With rev-vdW-DF2, we obtain for a 2D form of orthorhombic SnGeSe2 (space group Pmc2_1, #26) (4 layers thick) a computed min. direct gap of 0.339 eV.
With DFT-PBEsol, we obtain for the (11-20) surface of HgZnSSe (space group P3m1) (10.1 Å film) an ionization energy of 5.6 eV.
With DFT-PBE, we obtain for Mn_Cd in rhombohedral NaCdO2 (space group R-3m, #166) (Mn doping level: 25%) a total magnetization of the cell of 1.297 μB and a largest atomic spin magnetic moment of 2.292 μB.
Calculations on a (010)-oriented surface of monoclinic Cd2Hg3ZnTe6 (space group Cm, #8) (13.5 Å thick film) with WC (remark: doubtful: it includes the strain energy of another functional's geometry) yield a surface energy per unit area of 0.2 J m⁻².
With DFT-r2SCAN, we obtain for a sheet of SnPbSSe an ionization energy of 4.3 eV.
With DFT-PBE, we obtain for a (001)-oriented surface of beta-molybdenum digermanide (space group I4/mmm, #139) (4.1 Å thick film) an E_vac − EF of 4.6 eV.
Calculations on Ti_Ta in orthorhombic tantala (space group Pbam, #55) (on 1 of 8 sublattice sites) with DFT-PBEsol (remark: doubtful) yield a total magnetization of the cell of 0.996 μB and a largest atomic spin magnetic moment of 0.234 μB.
Calculations on trigonal hafnium ditelluride (space group P-3m1, #164) with PBE+D3(BJ) yield an a-axis length of 3.879 Å, a lattice parameter c of 6.537 Å, a mass density of 8.453 g/cm3, an average distance from each atom to its closest neighbor of 2.869 Å and a mean interlayer d-spacing of 6.537 Å. When it is measured, a = 3.951, c = 6.659 Å (CdI2 type).
Calculations on Li2KAgF4 (space group I-4) with DFT-PBE (remark: doubtful) yield a lattice parameter c of 7.391 Å.
Calculations on a (100)-oriented surface of orthorhombic zinc silicon nitride (7.9 Å thick film) with AM05 yield a computed min. direct gap of 2.206 eV.
With DFT-PBE, we obtain for monoclinic MgPb2S2Se (space group C2/m, #12) an a-axis length of 7.154 Å, a length of lattice vector b of 12.51 Å and a lattice parameter c of 4.071 Å.
Calculations on Mg3CdCu8 (space group P-4m2) with DFT-r2SCAN yield a ΔEf of -0.1 eV per atom.
Calculations on the (101) surface of LuBa2Cu3O6 (space group P4/mmm) (7.2 Å film) with SevenNet-0 (machine-learned potential) yield a surface energy per unit area of 0.7 J m⁻².
Calculations on the (010) surface of TiNiGe (space group Pnma) (5.6 Å film) with DFT (LDA) yield an E_vac − EF of 4.8 eV.
With HSE06@PBE, we obtain for alpha-magnesium hydride (space group P4_2/mnm, #136) a computed bandgap energy of 4.8 eV.
With DFT-PBE, we obtain for a (010)-oriented surface of orthorhombic calcium fluoride (space group Pmc2_1, #26) (4.2 Å thick film) an ionization energy of 8.6 eV. Experiment gives CaF2 (Fm-3m) an ionisation energy of 11.96 eV (printed as work function, Fermi energy plus half the gap).